First-principles data

DFT (r2SCAN) gives In<sub>2</sub>Pd<sub>3</sub>Sr (P6/mmm, hexagonal) a magnetic moment of 0.00 Bohr magnetons per atom.

DFT (r2SCAN) predicts that HgGa4Sb4Te (R3m) has a magnetic moment of 0.00 Bohr magnetons per atom.

DFT (r2SCAN) gives BSc<sub>4</sub>Se<sub>3</sub> (R-3m, rhombohedral) a magnetic moment of 0.00 Bohr magnetons per atom.

DFT (r2SCAN) predicts that Mn<sub>3</sub>Pd<sub>5</sub>Sn<sub>2</sub> (R-3m, rhombohedral) has a magnetic moment of 0.86 Bohr magnetons per atom.